With HSE06 on r²SCAN+rVV10 geometries, we obtain for La-for-Hf substitution at the (010)-plane 180° ferroelectric domain wall in o-phase (Pca2_1) Hf0.5Zr0.5O2 (with the tetragonal pattern kept and the polar layers in register, cations ordered in planes that alternate along c, at +1% biaxial strain across the polar axis, charge -1, defect at (0, 0, 0) of the non-polar parent's cell, one defect per 53 Å² of wall, wall moving with oxygen staying in its cation tetrahedron) (remark: not checked against measurements; uncorrected for its images' field, which can attract the wall) a barrier to the wall stepping through the defect in the more favorable direction of 0.109 eV, an energy barrier for the domain wall to step through the defect in the harder direction of 0.245 eV, a largest overall uphill energy for the domain wall to get past the defect, easier of the two directions of 0.347 eV and a maximum cumulative energy rise as the domain wall passes the defect, harder direction of 0.359 eV.
With r²SCAN+rVV10, we obtain for wurtzite AlN with a nitrogen vacancy at a 180° domain wall on the (21-30) plane (an IDB* with a kink every 2½ cells, whose step moves those kinks, charge +3, one defect per 82 Å² of wall) (remark: not checked against measurements; one structure has almost no gap; uncorrected for its images' field, which can attract the wall) a barrier to the wall stepping through the defect in the more favorable direction of 0.544 eV, an energy barrier for the domain wall to step through the defect in the harder direction of 0.553 eV, a largest overall uphill energy for the domain wall to get past the defect, easier of the two directions of 1.576 eV and a maximum cumulative energy rise as the domain wall passes the defect, harder direction of 2.055 eV.
Calculations on Sr-for-Hf substitution at the (100)-plane 180° ferroelectric domain wall in o-phase (Pca2_1) HfO2 (with the tetragonal pattern kept and the polar layers in register, charge -2, defect at (0, 0, 0) of the non-polar parent's cell, one defect per 51 Å² of wall, wall moving with oxygen staying in its cation tetrahedron) with LDA on r²SCAN+rVV10 geometries (remark: not checked against measurements; the fixed cell favours places midway through a step; depends on the cell's width; uncorrected for its images' field, which can attract the wall) yield a barrier to the wall stepping through the defect in the more favorable direction of 0.021 eV, an energy barrier for the domain wall to step through the defect in the harder direction of 0.022 eV, a largest overall uphill energy for the domain wall to get past the defect, easier of the two directions of 0.474 eV and a maximum cumulative energy rise as the domain wall passes the defect, harder direction of 0.483 eV.
With LDA on r²SCAN+rVV10 geometries, we obtain for wurtzite GaN with a nitrogen vacancy at a 180° domain wall on the (10-10) plane (the zigzag inversion boundary IDB*, charge +1, one defect per 99 Å² of wall, wall moving held flat) (remark: not checked against measurements; uncorrected for its images' field, which can attract the wall) a barrier to the wall stepping through the defect in the more favorable direction of 2.945 eV, an energy barrier for the domain wall to step through the defect in the harder direction of 3.137 eV, a largest overall uphill energy for the domain wall to get past the defect, easier of the two directions of 3.710 eV and a maximum cumulative energy rise as the domain wall passes the defect, harder direction of 3.715 eV.
Calculations on V_O at the 180° (010) DW in polar o-phase Hf0.5Zr0.5O2 (Pca2_1) (with the tetragonal pattern kept and the polar layers in register, cations ordered in planes that alternate along c, charge 0, defect at (0.25, 0.25, 0.25) of the non-polar parent's cell, 4-fold O site, one defect per 53 Å² of wall, wall moving with oxygen staying in its cation tetrahedron) with LDA on r²SCAN+rVV10 geometries (remark: not checked against measurements) yield a barrier to the wall stepping through the defect in the more favorable direction of 0.051 eV, an energy barrier for the domain wall to step through the defect in the harder direction of 0.140 eV, a largest overall uphill energy for the domain wall to get past the defect, easier of the two directions of 0.154 eV, a maximum cumulative energy rise as the domain wall passes the defect, harder direction of 0.188 eV and a barrier to domain-wall motion in the defect-free reference, same wall area of 0.080 eV.
With r²SCAN on r²SCAN+rVV10 geometries, we obtain for a 180° domain wall on (110) in tetragonal PbTiO3 containing a Pb vacancy (with a and b clamped to SrTiO3, charge -2, defect at (0, 0, 0) of the non-polar parent's cell, one defect per 91 Å² of wall) (remark: not checked against measurements; uncorrected for its images' field, which can attract the wall) a barrier to the wall stepping through the defect in the more favorable direction of 0.269 eV, an energy barrier for the domain wall to step through the defect in the harder direction of 0.269 eV, a largest overall uphill energy for the domain wall to get past the defect, easier of the two directions of 0.462 eV and a maximum cumulative energy rise as the domain wall passes the defect, harder direction of 0.463 eV.
Calculations on Mg in place of Al at the 180° domain wall on (21-30) in wurtzite AlN (an IDB* with a kink every 2½ cells, whose step moves those kinks, at +2% biaxial strain across the polar axis, charge -1, one defect per 82 Å² of wall) with PBEsol on r²SCAN+rVV10 geometries (remark: not checked against measurements; uncorrected for its images' field, which can attract the wall) yield a barrier to the wall stepping through the defect in the more favorable direction of 0.642 eV, an energy barrier for the domain wall to step through the defect in the harder direction of 0.648 eV, a largest overall uphill energy for the domain wall to get past the defect, easier of the two directions of 0.855 eV and a maximum cumulative energy rise as the domain wall passes the defect, harder direction of 0.922 eV.
With HSE06 on r²SCAN+rVV10 geometries, we obtain for Al-for-Hf substitution at the (010)-plane 180° ferroelectric domain wall in o-phase (Pca2_1) HfO2 (with the tetragonal pattern reversed and the polar layers in register, which is locally Pbca, charge -1, defect at (0, 0, 0) of the non-polar parent's cell, one defect per 53 Å² of wall, wall moving with oxygen crossing the cation plane) (remark: not checked against measurements; uncorrected for its images' field, which can attract the wall) a barrier to the wall stepping through the defect in the more favorable direction of 0.755 eV, an energy barrier for the domain wall to step through the defect in the harder direction of 1.014 eV, a largest overall uphill energy for the domain wall to get past the defect, easier of the two directions of 1.207 eV and a maximum cumulative energy rise as the domain wall passes the defect, harder direction of 1.212 eV.
With LDA on r²SCAN+rVV10 geometries, we obtain for Y_Al substitutional defect at the 180° DW on (10-10) in wz-AlN (the zigzag inversion boundary IDB*, charge 0, one defect per 93 Å² of wall, wall moving held flat) (remark: not checked against measurements) a barrier to the wall stepping through the defect in the more favorable direction of 3.073 eV, an energy barrier for the domain wall to step through the defect in the harder direction of 3.225 eV, a largest overall uphill energy for the domain wall to get past the defect, easier of the two directions of 3.145 eV, a maximum cumulative energy rise as the domain wall passes the defect, harder direction of 3.225 eV and a barrier to domain-wall motion in the defect-free reference, same wall area of 2.976 eV.
With HSE06 on r²SCAN+rVV10 geometries, we obtain for Gd-for-Hf substitution at the (100)-plane 180° ferroelectric domain wall in o-phase (Pca2_1) Hf0.5Zr0.5O2 (with the tetragonal pattern reversed and the polar layers in register, cations ordered in planes that alternate along c, charge -1, defect at (0, 0, 0) of the non-polar parent's cell, one defect per 51 Å² of wall, wall moving with oxygen crossing the cation plane) (remark: not checked against measurements; uncorrected for its images' field, which can attract the wall) a barrier to the wall stepping through the defect in the more favorable direction of 0.019 eV, an energy barrier for the domain wall to step through the defect in the harder direction of 0.232 eV, a largest overall uphill energy for the domain wall to get past the defect, easier of the two directions of 0.316 eV and a maximum cumulative energy rise as the domain wall passes the defect, harder direction of 0.330 eV.
Calculations on B-for-Hf substitution at the (010)-plane 180° ferroelectric domain wall in o-phase (Pca2_1) Hf0.5Zr0.5O2 (with the tetragonal pattern reversed and the polar layers in register, which is locally Pbca, cations ordered in planes that alternate along c, charge -1, defect at (0, 0, 0) of the non-polar parent's cell, one defect per 53 Å² of wall, wall moving with oxygen crossing the cation plane) with PBEsol on r²SCAN+rVV10 geometries (remark: not checked against measurements; an upper bound; uncorrected for its images' field, which can attract the wall) yield a barrier to the wall stepping through the defect in the more favorable direction of 1.928 eV, an energy barrier for the domain wall to step through the defect in the harder direction of 1.952 eV, a largest overall uphill energy for the domain wall to get past the defect, easier of the two directions of 1.973 eV and a maximum cumulative energy rise as the domain wall passes the defect, harder direction of 1.975 eV.
Calculations on B_Al substitutional defect at the 180° DW on (21-30) in wz-AlN (an IDB* with a kink every 2½ cells, whose step moves those kinks, charge 0, one defect per 123 Å² of wall) with PBEsol on r²SCAN+rVV10 geometries (remark: not checked against measurements) yield a barrier to the wall stepping through the defect in the more favorable direction of 1.225 eV, an energy barrier for the domain wall to step through the defect in the harder direction of 1.225 eV, a largest overall uphill energy for the domain wall to get past the defect, easier of the two directions of 1.596 eV, a maximum cumulative energy rise as the domain wall passes the defect, harder direction of 1.597 eV and a barrier to domain-wall motion in the defect-free reference, same wall area of 1.397 eV.
Calculations on V_O at the 180° (010) DW in polar o-phase HfO2 (Pca2_1) (with the tetragonal pattern reversed and the polar layers in register, which is locally Pbca, charge 0, defect at (0.25, 0.75, 0.25) of the non-polar parent's cell, 3-fold O site, one defect per 53 Å² of wall, wall moving with oxygen staying in its cation tetrahedron) with PBEsol on r²SCAN+rVV10 geometries (remark: not checked against measurements) yield a barrier to the wall stepping through the defect in the more favorable direction of 1.740 eV, an energy barrier for the domain wall to step through the defect in the harder direction of 1.798 eV, a largest overall uphill energy for the domain wall to get past the defect, easier of the two directions of 1.951 eV, a maximum cumulative energy rise as the domain wall passes the defect, harder direction of 1.951 eV and a barrier to domain-wall motion in the defect-free reference, same wall area of 1.937 eV.
With LDA on r²SCAN+rVV10 geometries, we obtain for Sn in place of Nb at the 180° domain wall on (11-20) in R3c LiNbO3 (the Y wall, charge -1, defect at (0, 0, 0) of the non-polar parent's rhombohedral cell, one defect per 82 Å² of wall) (remark: not checked against measurements; uncorrected for its images' field, which can attract the wall) a barrier to the wall stepping through the defect in the more favorable direction of 0.117 eV, an energy barrier for the domain wall to step through the defect in the harder direction of 0.117 eV, a largest overall uphill energy for the domain wall to get past the defect, easier of the two directions of 0.239 eV and a maximum cumulative energy rise as the domain wall passes the defect, harder direction of 0.242 eV.
Calculations on W-for-Hf substitution at the (010)-plane 180° ferroelectric domain wall in o-phase (Pca2_1) HfO2 (with the tetragonal pattern reversed and the polar layers in register, which is locally Pbca, charge +2, defect at (0, 0, 0) of the non-polar parent's cell, one defect per 53 Å² of wall, wall moving with oxygen crossing the cation plane) with r²SCAN+rVV10 (remark: not checked against measurements; uncorrected for its images' field, which can attract the wall) yield a barrier to the wall stepping through the defect in the more favorable direction of 0.976 eV, an energy barrier for the domain wall to step through the defect in the harder direction of 0.994 eV, a largest overall uphill energy for the domain wall to get past the defect, easier of the two directions of 1.136 eV and a maximum cumulative energy rise as the domain wall passes the defect, harder direction of 1.136 eV.
With HSE06 on r²SCAN+rVV10 geometries, we obtain for substitutional Sc on the Al site with a paired N vacancy at the 180° domain boundary on the (10-10) plane in wurtzite AlN (the zigzag inversion boundary IDB*, charge +1, defect at (0.333, 0.667, 0) and (0.667, 0.333, 0) of the non-polar parent's cell, one defect per 93 Å² of wall, wall moving held flat) (remark: not checked against measurements; uncorrected for its images' field, which can attract the wall) a barrier to the wall stepping through the defect in the more favorable direction of 2.260 eV, an energy barrier for the domain wall to step through the defect in the harder direction of 2.381 eV, a largest overall uphill energy for the domain wall to get past the defect, easier of the two directions of 3.352 eV and a maximum cumulative energy rise as the domain wall passes the defect, harder direction of 3.361 eV.
With PBEsol on r²SCAN+rVV10 geometries, we obtain for Sc substituting for Ti at the 180° domain wall on (100) in tetragonal PbTiO3 (with a and b clamped to SrTiO3, charge -1, defect at (0.5, 0.5, 0.5) of the non-polar parent's cell, one defect per 65 Å² of wall, wall moving held flat) (remark: not checked against measurements; uncorrected for its images' field, which can attract the wall) a barrier to the wall stepping through the defect in the more favorable direction of 0.195 eV, an energy barrier for the domain wall to step through the defect in the harder direction of 0.196 eV, a largest overall uphill energy for the domain wall to get past the defect, easier of the two directions of 0.409 eV and a maximum cumulative energy rise as the domain wall passes the defect, harder direction of 0.409 eV.
Calculations on As in place of N at the 180° domain wall on (10-10) in wurtzite AlN (the zigzag inversion boundary IDB*, charge 0, one defect per 93 Å² of wall, wall moving held flat) with r²SCAN on r²SCAN+rVV10 geometries (remark: not checked against measurements) yield a barrier to the wall stepping through the defect in the more favorable direction of 3.311 eV, an energy barrier for the domain wall to step through the defect in the harder direction of 3.335 eV, a largest overall uphill energy for the domain wall to get past the defect, easier of the two directions of 3.451 eV, a maximum cumulative energy rise as the domain wall passes the defect, harder direction of 3.489 eV and a barrier to domain-wall motion in the defect-free reference, same wall area of 3.110 eV.
With LDA on r²SCAN+rVV10 geometries, we obtain for La-for-Hf substitution at the (010)-plane 180° ferroelectric domain wall in o-phase (Pca2_1) HfO2 (with the tetragonal pattern reversed and the polar layers in register, which is locally Pbca, charge -1, defect at (0, 0, 0) of the non-polar parent's cell, one defect per 53 Å² of wall, wall moving with oxygen crossing the cation plane) (remark: not checked against measurements; uncorrected for its images' field, which can attract the wall) a barrier to the wall stepping through the defect in the more favorable direction of 0.782 eV, an energy barrier for the domain wall to step through the defect in the harder direction of 0.879 eV, a largest overall uphill energy for the domain wall to get past the defect, easier of the two directions of 0.974 eV and a maximum cumulative energy rise as the domain wall passes the defect, harder direction of 1.047 eV.
Calculations on Fe in place of Ti paired with a vacancy of O at the 180° domain wall on (100) in tetragonal PbTiO3 (with a and b clamped to SrTiO3, charge +1, defect at (0.5, 0.5, 0.5) and (0.5, 0.5, 0) of the non-polar parent's cell, one defect per 65 Å² of wall, wall moving held flat) with r²SCAN on r²SCAN+rVV10 geometries (remark: not checked against measurements; the defect partly reverses its neighbours; uncorrected for its images' field, which can attract the wall) yield a barrier to the wall stepping through the defect in the more favorable direction of 0.199 eV, an energy barrier for the domain wall to step through the defect in the harder direction of 0.200 eV, a largest overall uphill energy for the domain wall to get past the defect, easier of the two directions of 0.514 eV and a maximum cumulative energy rise as the domain wall passes the defect, harder direction of 0.624 eV.
Calculations on O in place of N at the 180° domain wall on (21-30) in wurtzite GaN (an IDB* with a kink every 2½ cells, whose step moves those kinks, charge +1, one defect per 87 Å² of wall) with HSE06 on r²SCAN+rVV10 geometries (remark: not checked against measurements; uncorrected for its images' field, which can attract the wall) yield a barrier to the wall stepping through the defect in the more favorable direction of 0.975 eV, an energy barrier for the domain wall to step through the defect in the harder direction of 0.977 eV, a largest overall uphill energy for the domain wall to get past the defect, easier of the two directions of 1.335 eV and a maximum cumulative energy rise as the domain wall passes the defect, harder direction of 1.372 eV.
Calculations on a 180° domain wall on (100) in tetragonal BaTiO3 containing an O vacancy (with a and b clamped to SrTiO3, charge +2, defect at (0.5, 0.5, 0) of the non-polar parent's cell, one defect per 65 Å² of wall, wall moving held flat) with HSE06 on r²SCAN+rVV10 geometries (remark: not checked against measurements; the defect partly reverses its neighbours; uncorrected for its images' field, which can attract the wall; may not be converged with the cell's length) yield a barrier to the wall stepping through the defect in the more favorable direction of 0.214 eV, an energy barrier for the domain wall to step through the defect in the harder direction of 0.214 eV, a largest overall uphill energy for the domain wall to get past the defect, easier of the two directions of 0.448 eV and a maximum cumulative energy rise as the domain wall passes the defect, harder direction of 0.449 eV.
With LDA on r²SCAN+rVV10 geometries, we obtain for Te-for-Hf substitution at the (010)-plane 180° ferroelectric domain wall in o-phase (Pca2_1) Hf0.5Zr0.5O2 (with the tetragonal pattern reversed and the polar layers in register, which is locally Pbca, cations ordered in planes that alternate along c, charge 0, defect at (0, 0, 0) of the non-polar parent's cell, one defect per 53 Å² of wall, wall moving with oxygen crossing the cation plane) (remark: not checked against measurements) a barrier to the wall stepping through the defect in the more favorable direction of 0.708 eV, an energy barrier for the domain wall to step through the defect in the harder direction of 0.827 eV, a largest overall uphill energy for the domain wall to get past the defect, easier of the two directions of 0.889 eV, a maximum cumulative energy rise as the domain wall passes the defect, harder direction of 0.911 eV and a barrier to domain-wall motion in the defect-free reference, same wall area of 0.766 eV.
Calculations on Si in place of Hf at the 180° domain wall on (010) in polar orthorhombic (Pca21) Hf0.5Zr0.5O2 (with the tetragonal pattern reversed and the polar layers in register, which is locally Pbca, cations ordered in planes that alternate along c, charge 0, defect at (0, 0, 0) of the non-polar parent's cell, one defect per 53 Å² of wall, wall moving with oxygen crossing the cation plane) with HSE06 on r²SCAN+rVV10 geometries (remark: not checked against measurements) yield a barrier to the wall stepping through the defect in the more favorable direction of 0.415 eV, an energy barrier for the domain wall to step through the defect in the harder direction of 0.850 eV, a largest overall uphill energy for the domain wall to get past the defect, easier of the two directions of 1.251 eV, a maximum cumulative energy rise as the domain wall passes the defect, harder direction of 1.264 eV and a barrier to domain-wall motion in the defect-free reference, same wall area of 0.849 eV.
With r²SCAN+rVV10, we obtain for Al in place of Zn at the 180° domain wall on (10-10) in wurtzite ZnO (the zigzag inversion boundary IDB*, charge +1, one defect per 201 Å² of wall, wall moving held flat) (remark: not checked against measurements; uncorrected for its images' field, which can attract the wall) a barrier to the wall stepping through the defect in the more favorable direction of 2.744 eV, an energy barrier for the domain wall to step through the defect in the harder direction of 2.906 eV, a largest overall uphill energy for the domain wall to get past the defect, easier of the two directions of 3.069 eV and a maximum cumulative energy rise as the domain wall passes the defect, harder direction of 3.070 eV.
With LDA on r²SCAN+rVV10 geometries, we obtain for N-for-O substitution at the (010)-plane 180° ferroelectric domain wall in o-phase (Pca2_1) HfO2 (with the tetragonal pattern reversed and the polar layers in register, which is locally Pbca, charge -1, defect at (0.25, 0.25, 0.25) of the non-polar parent's cell, 4-fold O site, one defect per 53 Å² of wall, wall moving with oxygen staying in its cation tetrahedron) (remark: not checked against measurements; uncorrected for its images' field, which can attract the wall) a barrier to the wall stepping through the defect in the more favorable direction of 2.161 eV, an energy barrier for the domain wall to step through the defect in the harder direction of 2.175 eV, a largest overall uphill energy for the domain wall to get past the defect, easier of the two directions of 2.170 eV and a maximum cumulative energy rise as the domain wall passes the defect, harder direction of 2.175 eV.
With LDA on r²SCAN+rVV10 geometries, we obtain for Al substituting for Zr paired with an O vacancy at the 180° domain wall on (010) in polar orthorhombic (Pca2₁) ZrO2 (with the tetragonal pattern reversed and the polar layers in register, which is locally Pbca, charge +1, defect at (0, 0, 0) and (-0.25, -0.25, 0.25) of the non-polar parent's cell, 3-fold O site, one defect per 54 Å² of wall, wall moving with oxygen crossing the cation plane) (remark: not checked against measurements; uncorrected for its images' field, which can attract the wall) a barrier to the wall stepping through the defect in the more favorable direction of 0.409 eV, an energy barrier for the domain wall to step through the defect in the harder direction of 0.425 eV, a largest overall uphill energy for the domain wall to get past the defect, easier of the two directions of 0.934 eV and a maximum cumulative energy rise as the domain wall passes the defect, harder direction of 0.969 eV.
With r²SCAN on r²SCAN+rVV10 geometries, we obtain for Sc_Ga substitutional defect at the 180° DW on (10-10) in wz-GaN (the zigzag inversion boundary IDB*, charge 0, one defect per 99 Å² of wall, wall moving held flat) (remark: not checked against measurements) a barrier to the wall stepping through the defect in the more favorable direction of 3.248 eV, an energy barrier for the domain wall to step through the defect in the harder direction of 3.373 eV, a largest overall uphill energy for the domain wall to get past the defect, easier of the two directions of 3.533 eV, a maximum cumulative energy rise as the domain wall passes the defect, harder direction of 3.544 eV and a barrier to domain-wall motion in the defect-free reference, same wall area of 3.418 eV.
Calculations on S-for-O substitution at the (010)-plane 180° ferroelectric domain wall in o-phase (Pca2_1) Hf0.5Zr0.5O2 (with the tetragonal pattern reversed and the polar layers in register, which is locally Pbca, cations ordered in planes that alternate along c, charge 0, defect at (0.25, 0.75, 0.25) of the non-polar parent's cell, 3-fold O site, one defect per 53 Å² of wall, wall moving with oxygen crossing the cation plane) with r²SCAN+rVV10 (remark: not checked against measurements) yield a barrier to the wall stepping through the defect in the more favorable direction of 0.655 eV, an energy barrier for the domain wall to step through the defect in the harder direction of 0.672 eV, a largest overall uphill energy for the domain wall to get past the defect, easier of the two directions of 0.801 eV, a maximum cumulative energy rise as the domain wall passes the defect, harder direction of 0.802 eV and a barrier to domain-wall motion in the defect-free reference, same wall area of 0.743 eV.
Calculations on O in place of N at the 180° domain wall on (21-30) in wurtzite AlN (an IDB* with a kink every 2½ cells, whose step moves those kinks, charge +1, one defect per 82 Å² of wall) with r²SCAN on r²SCAN+rVV10 geometries (remark: not checked against measurements; uncorrected for its images' field, which can attract the wall) yield a barrier to the wall stepping through the defect in the more favorable direction of 0.869 eV, an energy barrier for the domain wall to step through the defect in the harder direction of 0.871 eV, a largest overall uphill energy for the domain wall to get past the defect, easier of the two directions of 1.168 eV and a maximum cumulative energy rise as the domain wall passes the defect, harder direction of 1.237 eV.
Calculations on a proton bound to O at the 180° domain wall on (100) in tetragonal BaTiO3 (with a and b clamped to SrTiO3, charge +1, defect at (0.5, 0.5, 0) of the non-polar parent's cell, one defect per 65 Å² of wall, wall moving held flat) with PBEsol on r²SCAN+rVV10 geometries (remark: not checked against measurements; uncorrected for its images' field, which can attract the wall) yield a barrier to the wall stepping through the defect in the more favorable direction of 0.169 eV, an energy barrier for the domain wall to step through the defect in the harder direction of 0.179 eV, a largest overall uphill energy for the domain wall to get past the defect, easier of the two directions of 0.337 eV and a maximum cumulative energy rise as the domain wall passes the defect, harder direction of 0.338 eV.
With r²SCAN+rVV10, we obtain for Be_Zn substitutional defect at the 180° DW on (21-30) in wz-ZnO (an IDB* with a kink every 2½ cells, whose step moves those kinks, charge 0, one defect per 89 Å² of wall) (remark: not checked against measurements) a barrier to the wall stepping through the defect in the more favorable direction of 0.671 eV, an energy barrier for the domain wall to step through the defect in the harder direction of 0.673 eV, a largest overall uphill energy for the domain wall to get past the defect, easier of the two directions of 0.671 eV, a maximum cumulative energy rise as the domain wall passes the defect, harder direction of 0.691 eV and a barrier to domain-wall motion in the defect-free reference, same wall area of 0.491 eV.